{"compound": "Yb2GdIn3", "space_group": "P-3m1", "method": "HSE03", "remark": "doubtful: it includes the strain energy of another functional's geometry", "excess enthalpy over a mechanical mixture of Pm-3m YbIn and Pm-3m GdIn [meV atom⁻¹]": 1.039}
{"compound": "YbGd2In3", "space_group": "P-3m1", "method": "HSE06", "remark": "doubtful: it includes the strain energy of another functional's geometry", "excess enthalpy over a mechanical mixture of Pm-3m YbIn and Pm-3m GdIn [meV atom⁻¹]": 3.855}